{"compound": "rhombohedral PuCa2KO6", "space_group": "R3", "method": "DFT (r2SCAN)", "mh (∥ ab) [m0]": 15, "hole effective mass along the c axis [m0]": 16}
{"compound": "tetragonal GaTlSe2", "space_group": "I4/mcm", "method": "r2SCAN+rVV10", "mh (∥ ab) [m0]": 0.40, "hole effective mass along the c axis [m0]": 5.6}
{"compound": "monoclinic Cr3GaSe5", "space_group": "C2/m", "method": "DFT (r2SCAN)", "hole effective mass along the c axis [m0]": 0.85, "effective mass of holes normal to the (100) plane [m0]": 1.7, "effective mass of holes in the b direction [m0]": 3.1}
{"compound": "C8H4F4N2O", "space_group": "P-1", "method": "r2SCAN+rVV10", "a-axis hole mass mh,a [m0]": 3.2, "effective mass of holes at an angle of 14° to [111] [m0]": 8.7, "effective mass of holes at an angle of 7° to [01−1] [m0]": 27}
{"compound": "monoclinic InTl2NaI4", "space_group": "P2/m", "method": "r2SCAN+rVV10", "effective mass of holes in the b direction [m0]": 0.25, "hole effective mass at 12 degrees from the crystallographic c direction [m0]": 0.30, "hole effective mass mh* at 12° from the (100) normal [m0]": 0.36}
{"compound": "monoclinic Cr4Bi3LaO12", "space_group": "Pm", "method": "r2SCAN+U", "hole effective mass at 3 degrees from the crystallographic c direction [m0]": 1.3, "hole effective mass mh* at 3° from the (100) normal [m0]": 1.9, "effective mass of holes in the b direction [m0]": 4.1}
{"compound": "Rb4ScNp3S8", "space_group": "R-3m", "method": "r2SCAN+rVV10", "mh (∥ ab) [m0]": 0.88, "hole effective mass along the c axis [m0]": 15}
{"compound": "monoclinic PuSrRb2Br8", "space_group": "P2/m", "method": "r2SCAN+rVV10", "hole effective mass mh* at 7° from the (001) normal [m0]": 16}
{"compound": "trigonal HfLiRbF6", "space_group": "P-31c", "method": "DFT (r2SCAN)", "mh (∥ ab) [m0]": 25, "hole effective mass along the c axis [m0]": 17}
{"compound": "orthorhombic C10H12Br6N4O", "space_group": "Fdd2", "method": "r2SCAN+rVV10", "hole effective mass along the c axis [m0]": 5.8, "effective mass of holes in the b direction [m0]": 9.1, "a-axis hole mass mh,a [m0]": 31}
{"compound": "monoclinic VGa2FeO6", "space_group": "C2/c", "method": "r2SCAN+U", "hole effective mass along the c axis [m0]": 5.1}
{"compound": "monoclinic IrGaSe3", "space_group": "P21/m", "method": "r2SCAN+rVV10", "effective mass of holes at an angle of 9° to [101] [m0]": 0.92, "effective mass of holes at an angle of 14° to [10−1] [m0]": 1.3, "effective mass of holes in the b direction [m0]": 1.3}
{"compound": "CsBeCrSe3", "space_group": "Cmcm", "method": "r2SCAN+rVV10", "a-axis hole mass mh,a [m0]": 0.31, "hole effective mass along the c axis [m0]": 1.7, "effective mass of holes in the b direction [m0]": 11}
{"compound": "orthorhombic SiO2", "space_group": "Cmce", "method": "DFT (r2SCAN)", "a-axis hole mass mh,a [m0]": 1.2, "hole effective mass along the c axis [m0]": 2.8, "effective mass of holes in the b direction [m0]": 10}
{"compound": "monoclinic Sn2Ba6N", "space_group": "P21/c", "method": "DFT (r2SCAN)", "hole mass 3° off the a-axis [m0]": 0.21, "effective mass of holes in the b direction [m0]": 0.34, "hole effective mass mh* at 3° from the (001) normal [m0]": 0.51}
{"compound": "monoclinic Mn2Sr5N6", "space_group": "C2/c", "method": "DFT (r2SCAN)", "effective mass of holes in the b direction [m0]": 6.0, "hole mass 2° off the a-axis [m0]": 16}